DFT results

According to AM05, a film, in (11-20) orientation, of Zr2Zn2GaAl (~8 Å thick, outermost Al replaced by Sn) has a DOS near E_F (about ±0.2 eV) of 0.549 states/eV per atom.
According to PET-OMat-S (machine-learned potential), Zr6Fe7 (R-3m) has a Hill shear modulus of 47.26 GPa, a polycrystalline Young's modulus (Hill) of 124.2 GPa, an elastic stiffness constant C11 of 185.8 GPa, an elastic stiffness constant C12 of 84.87 GPa, an elastic stiffness constant C13 of 74.23 GPa and an elastic stiffness constant C33 of 166.7 GPa.
At the DFT (r2SCAN) level, As(N) in rock-salt YN (Fm-3m) (1 of 27 replaced) shows a substitutional energy of 3.11 eV.
At the DFT (r2SCAN) level, the NaO3 (010) surface (Imm2) (thickness t = 13.5 Å) shows a DOS near E_F (about ±0.2 eV) of 0.345 states/eV per atom.
According to DFT-PBEsol, a (100) film of Ca2CuFeO3S (about 8 Å thick, with Co for the outermost Fe) has an average nearest-neighbour interatomic distance of 2.066 Å, a geometric thickness (center to center of the outermost atoms) of 6.226 Å and a substituent–host nearest-neighbor distance in the film of 1.852 Å.
At the r²SCAN+rVV10 level, Mn4Pt2CuAg (C222) (remark: not the ground state) shows a formation energy of -0.30 eV/atom.
At the HSE06+D3(BJ) level, B(N) (site 2 of 2) in AgC4N3 (Ima2) (x_B = 16.7%) (remark: doubtful) shows a computed maximum bandgap in the neighbourhood of the Fermi energy of 2.143 eV.
At the DFT (r2SCAN) level, Sc2CrC2 (C2/m) shows a mass per unit volume of 4.098 g/cm^3, an average nearest-neighbour interatomic distance of 2.017 Å, a lattice parameter a of 10.26 Å, a length of lattice vector b of 4.703 Å, a c-axis lattice parameter of 6.243 Å and a conventional unit cell angle β of 116.8 degrees.
According to hybrid DFT (HSE06), the CsMnInCl6 (11-20) surface (P312) (thickness t = 6.5 Å) has a computed band gap E_g of 4.18 eV.
At the r²SCAN+D3(BJ) level, InGaS2 (C2/m) (remark: doubtful) shows a VRH Poisson's ratio of 0.273.
At the hybrid DFT (HSE06) level, the (10-10) surface of Pb4Cd2Se5Te (P-3m1) (11.0 Å film) shows a surface formation energy of 0.33 J m-2.
At the DFT-PBEsol level, P substituting for O (site 2 of 3) in Fe3O4 (Cmcm) (1 in 24) shows a DOS near E_F (about ±0.4 eV) of 0.596 states/eV per atom, a spin polarisation near the Fermi level of -6.89 %, a total magnetic moment per cell of 5.204 μ_B and a largest local spin magnetic moment μ_spin of 3.519 μ_B.